MgCdZnTe$_{3}$ (magnesium cadmium zinc telluride) (Cm) | DFT-r2SCAN | energy of formation: -0.7 eV per atom
β-zirconium monosilicide | BLYP | density of states within about 0.2 eV of the Fermi level: 0.275 states/eV per atom | mean Fermi velocity: 4.749 10⁵ m/s
InGaAl3O8 (Cm) | rMS-RPBEl (remark: doubtful: it includes the strain energy of another functional's geometry) | energy of formation: -2.1 eV per atom
Lu$_{2}$ScAlO$_{6}$ (lutetium scandium aluminum oxide) (C2/m), Ti substitutional on Sc (Ti$_{Sc}$), 1 of 4 replaced | vdW-DF2 (remark: doubtful: it includes the strain energy of another functional's geometry) | substitution energy: 1.9 eV